DFT results

| Formula | Space group | Case | Functional | Remark | Result |
|---|---|---|---|---|---|
| monoclinic ordered Sn₀.₂₅Si₀.₁₂₅Ge₀.₆₂₅ | No. 8 | ε_biax = +3% in the (001) plane | DFT (PBEsol) | - | frequency of the lowest Γ-point optical mode (negative values denote imaginary frequencies) 47.71 cm^-1 |
| HfZrAu2 | Pmmm | - | PET-OMAD-S (machine-learned potential) | without LO-TO splitting | top zone-centre optical mode 178 cm^-1 |
| V3C | Cmcm | - | r2SCAN+D3(BJ)-ATM | - | DOS within ~0.2 eV of EF 0.479 states/eV per atom |
| monoclinic ordered SnPtS₂Te₁.₅Se₀.₅ | No. 8 | - | SCAN+rVV10 | doubtful: it includes the strain energy of another functional's geometry | heat of formation -0.4 eV atom⁻¹ |